Calculated properties

Q: What does DFT-r2SCAN give for a silicon interstitial (Si(i)) in beta-silicon carbide (3C polytype, +3 charge state, Td symmetry)?
A: The interatomic distance d_Si–C from the defect Si, averaged over 4 adjacent C atoms is 1.830 Å and the net integrated spin magnetization is 1 μB.